Computed values

When the (20-1) face of Ba24IrO(BO2)(BO3)7P7 in Cm is calculated with DFT (r2SCAN) (remark: may be polar), the surface energy γ is 0.6 J m⁻².
We ran r2SCAN+rVV10 on RbIn3Mo12Se5S7 in Pm and found that its density ρ is 6.11 g/cm³, its formation energy ΔE_cp relative to the most competing phases is 36 meV atom⁻¹ and its cohesive energy is 4.78 eV/atom.
We ran DFT (PBEsol) on Sc3GeSi4 in P-6 and found that its shear modulus is 74 GPa and its Young's modulus E is 180 GPa.
We ran r2SCAN+D4 on Mo3S7Br4 in C2/m and found that its heat of formation is -0.7 eV/atom.